- Ag2AuAl [C2/m]: r2SCAN product of resistivity and electron mean free path along the least favourable axis 12.2 ×10⁻¹⁶ Ω m²
- Ca2Ag12Ga5 [R-3m]: r2SCAN product of resistivity and electron mean free path along the least favourable axis 24.9 ×10⁻¹⁶ Ω m²
- HfFeCo [Imma]: r2SCAN product of resistivity and electron mean free path along the least favourable axis 14.6 ×10⁻¹⁶ Ω m², degree of transport spin polarisation 24 %
- PrCo12B6 [R-3m]: r2SCAN product of resistivity and electron mean free path along the least favourable axis 18.2 ×10⁻¹⁶ Ω m², degree of transport spin polarisation 55 %
- Ag6InAl2 [C2/c]: r2SCAN product of resistivity and electron mean free path along the least favourable axis 15.0 ×10⁻¹⁶ Ω m²
- TmNi4B [P6/mmm]: r2SCAN product of resistivity and electron mean free path along the least favourable axis 23.9 ×10⁻¹⁶ Ω m²
- MgIrAs [P-62m]: r2SCAN product of resistivity and electron mean free path along the least favourable axis 115 ×10⁻¹⁶ Ω m²
- Zr2Pt2Au [P4/mbm]: r2SCAN product of resistivity and electron mean free path along the least favourable axis 16.3 ×10⁻¹⁶ Ω m²
- VNiRh2 [P4/mmm]: r2SCAN product of resistivity and electron mean free path along the least favourable axis 15.1 ×10⁻¹⁶ Ω m², degree of transport spin polarisation -38 %
- V2FeGe [P21/m]: r2SCAN product of resistivity and electron mean free path along the least favourable axis 23.3 ×10⁻¹⁶ Ω m², degree of transport spin polarisation 15 %
- YHg3 [P63/mmc]: r2SCAN product of resistivity and electron mean free path along the least favourable axis 14.4 ×10⁻¹⁶ Ω m²
- V2Fe4Al3 [P-3m1]: r2SCAN product of resistivity and electron mean free path along the least favourable axis 26.1 ×10⁻¹⁶ Ω m²
- CaMgAg [P-62m]: r2SCAN product of resistivity and electron mean free path along the least favourable axis 16.4 ×10⁻¹⁶ Ω m²
- NbPd14Ag [P4/mmm]: r2SCAN product of resistivity and electron mean free path along the least favourable axis 14.6 ×10⁻¹⁶ Ω m²
- Y2Pd4CuGa3 [P-4m2]: r2SCAN product of resistivity and electron mean free path along the least favourable axis 23.5 ×10⁻¹⁶ Ω m²
- Mg12In3Ga [P4/mmm]: r2SCAN product of resistivity and electron mean free path along the least favourable axis 11.2 ×10⁻¹⁶ Ω m²